Computed values

Q: What does DFT-HSE06 give for PdV<sub>2</sub> [P4/nmm]?
A: The E<sub>form</sub> is -0.26 eV per atom.